Calculated properties

| compound | space group | system | theory | remark | result | observed |
|---|---|---|---|---|---|---|
| In4GaAs5 | No. 8 | cadmium incorporated on the indium sublattice (CdIn) (site 4 of 4), 1 of 12 replaced | PET-OMAD-S (machine-learned potential) | - | substitution energy E_sub 0.67 eV | - |
| beta-quicksilver | - | (001) facet, thickness t = 13.3 Å | GGA-PBEsol | - | work function Φ 4.53 eV | Hg (solid, R-3m): work function = 4.43 eV (polycrystal, 173 K) |
| CdSnTe2 | R-3m | (11-20) surface, 4.4 Å film | GGA-PBE | - | mean nearest-neighbour (NN) spacing 2.846 Å; separation of the film's two opposite outermost atomic planes 2.506 Å; min. internuclear distance 2.818 Å | - |
| theta-aluminum(III) oxide | - | (100) facet, thickness t = 17.2 Å | HSE06@PBE | - | computed bandgap 6.18 eV | bulk Al2O3 (θ, C2/m): band gap = 7.4 eV |
| Al4AsP3 | No. 215 | - | GGA-PBEsol | doubtful | average high-frequency dielectric constant 8.629; isotropically averaged refractive index n(λ → ∞) 2.937 | - |
| CdZnO2 | Cm | (010) surface, 8.5 Å film | HSE | - | computed Eg^dir 2.146 eV | - |
| HfZr | No. 187 | (11-20) facet, thickness t = 16.1 Å | GGA-PBE | - | work function Φ 3.10 eV | - |
| Ag2AlInO4 | P-31m | - | MACE-MPA-0 (machine-learned potential) | - | compression modulus 132 GPa | - |
| Ti2MnCo | No. 123 | - | GGA-PBE | - | density of states N(E) averaged over approximately EF ± 0.2 eV 0.458 states/eV per atom; average Fermi velocity 2.600 10⁵ m/s | - |
| Pt3Se4S2 | - | sheet | GFN1-xTB (tight binding) | doubtful: the cell and its end members may not have kept one structure | alloy formation energy referenced to the corresponding PtSe2 and PtS2 sheets -9.135 meV atom⁻¹ | - |
| Pt2GeSi | - | (100) film, about 8 Å thick ({110} on the underlying tetragonal axes), with Sn for the outermost Ge | PW91 | - | density of states N(E) averaged over approximately EF ± 0.2 eV 0.364 states/eV per atom | - |
| tetragonal BaO2 | I4/mmm | (001) surface, 16.9 Å film | optB86b-vdW | - | electron affinity (EA) 2.18 eV | - |
| ScTaMnCo | No. 99 | (110) facet, thickness t = 6.5 Å | SevenNet-0 (machine-learned potential) | - | surface energy per unit area 1.80 J m⁻² | - |
| RbCdHg3As3 | Pmm2 | - | GGA-PBE | - | atomic volume 27.5 Å^3/atom | - |
| HgP4 | P21/c | (010) surface, 10.4 Å film | r2SCAN+rVV10 | - | electron affinity (EA) 4.42 eV | - |
| LaFe2Si2 | No. 139 | (100) facet, thickness t = 4.1 Å | GGA-PBE | doubtful | surface energy per unit area 1.85 J m⁻² | - |
| InGaAl3As5 | No. 8 | - | GGA-PBEsol | - | empirically estimated Vickers hardness 5.589 GPa; longitudinal sound speed in the polycrystalline material 5.128 km s⁻¹; shear sound speed (polycrystalline) 2.881 km s⁻¹; Debye temperature from elastic constants 331.6 K | - |
| InGaPSb | No. 160 | (11-20) facet, thickness t = 8.6 Å | r2SCAN+SOC | doubtful: it includes the strain energy of another functional's geometry | surface energy per unit area 0.33 J m⁻² | - |
| wurtzite aluminium antimonide | - | (11-20) facet, thickness t = 10.9 Å | PET-OMat-S (machine-learned potential) | - | surface energy per unit area 0.48 J m⁻² | - |
| zinc-blende AlAs | F-43m | - | r²SCAN | - | length of lattice vector a 5.677 Å; crystal density 3.700 g cm⁻³; mean nearest-neighbour (NN) spacing 2.458 Å; mean Al–neighbor distance (4 nearest neighbors) 2.458 Å | a = 5.66 Å (298 K), density = 3.76 g/cm³ (cubic, 300 K) |
| Al2Ga2PSb3 | Amm2 | - | PET-OMAD-S (machine-learned potential) | - | atomic volume 26.5 Å^3/atom | - |
| Ge3Si2C | No. 8 | neutral carbon vacancy defect (VC) (next to 1 Ge and 3 Si), 36-atom supercell, referenced to the pure elements | PET-OMat-S (machine-learned potential) | - | E_f -0.39 eV | - |
| Mo4W2CoIr | Pm | - | PET-OMat-S (machine-learned potential) | - | atomic volume 15.2 Å^3/atom | - |
| CoWP | No. 62 | (001) facet, thickness t = 6.7 Å | LDA | - | density of states N(E) averaged over approximately EF ± 0.2 eV 0.632 states/eV per atom | - |